DFT results

- the transition state of the gas-phase protolysis Ru(acac)2(CO)2 + N2H4 → Ru(NH2NH)(acac)(CO)2 + Hacac, singlet path; Hacac: acetylacetone (enol), acac: acetylacetonate: ωB97X-D3(BJ) Ru-O distance (breaking bond) 2.08 Å, Ru-O Mayer bond order (breaking bond) 0.37, H-N distance (breaking bond) 2.43 Å, H-N Mayer bond order (breaking bond) 0.03, Ru-N distance (forming bond) 2.05 Å, Ru-N Mayer bond order (forming bond) 0.78